DFT results

Cr2As [P4/nmm], Mo incorporated on the Cr sublattice (MoCr) (9-fold site), 1 in 16
functional: DFT (PBEsol)
remark: doubtful
density of states within about 0.4 eV of the Fermi level: 0.884 states/eV per atom
spin polarisation near the Fermi level: -17.49 %
net spin moment of the cell: 4.866 μB
largest spin moment on one atom: 1.524 μB